Computed values

r²SCAN gives AlAu on amorphous SiO2 (remark: a learned potential made the glass) an effective work function of 4.16 eV, a work function of the parted electrode of 4.45 eV and a unrelaxed work of separation of 0.748 J/m². r²SCAN gives Co3Sr in contact with ZrO2 (remark: a learned potential made the glass; this method failed a lab check: effective work function on HfO₂) an effective work function of 3.57 eV. r²SCAN predicts that AlPb in contact with HfO2 (remark: a learned potential made the glass; this method failed a lab check: effective work function on HfO₂) has an effective work function of 3.64 eV. r²SCAN predicts that CrRh in contact with ZrO2 (remark: a learned potential made the glass; this method failed a lab check: effective work function on HfO₂) has an effective work function of 4.30 eV. r²SCAN predicts that AuMo on amorphous ZrO2 (remark: a learned potential made the glass; this method failed a lab check: effective work function on HfO₂) has an effective work function of 4.37 eV. r²SCAN predicts that HfPb in contact with SiO2 (remark: a learned potential made the glass) has an effective work function of 4.18 eV, a work function of the parted electrode of 4.27 eV and a unrelaxed work of separation of 0.075 J/m². r²SCAN predicts that Y3Pd on amorphous Al2O3 (remark: a learned potential made the glass; this method failed a lab check: effective work function on HfO₂) has an effective work function of 3.44 eV. r²SCAN gives NbTi in contact with HfSiO4 (remark: a learned potential made the glass; this method failed a lab check: effective work function on HfO₂) an effective work function of 4.02 eV. r²SCAN gives MoTi on amorphous Al2O3 (remark: a learned potential made the glass; this method failed a lab check: effective work function on HfO₂) an effective work function of 3.81 eV. r²SCAN predicts that Ti3Cu in contact with SiO2 (remark: a learned potential made the glass) has an effective work function of 3.87 eV, a work function of the parted electrode of 3.58 eV and a unrelaxed work of separation of 2.45 J/m². r²SCAN predicts that Co3Lu in contact with SiO2 (remark: a learned potential made the glass) has an effective work function of 3.56 eV, a work function of the parted electrode of 3.08 eV and a unrelaxed work of separation of 1.93 J/m². r²SCAN predicts that Co3Sc on amorphous SiO2 (remark: a learned potential made the glass) has an effective work function of 3.58 eV, a work function of the parted electrode of 3.09 eV and a unrelaxed work of separation of 2.15 J/m². r²SCAN predicts that Ba3Al on amorphous HfO2 (remark: a learned potential made the glass; this method failed a lab check: effective work function on HfO₂) has an effective work function of 3.20 eV. r²SCAN predicts that BaTa in contact with Al2O3 (remark: a learned potential made the glass; this method failed a lab check: effective work function on HfO₂) has an effective work function of 3.26 eV.